r2SCAN run on monoclinic S2 Se1 Te2 Zn5 (space group Cm) (remark: without LO-TO splitting) finished: highest zone-center phonon frequency = 307 cm-1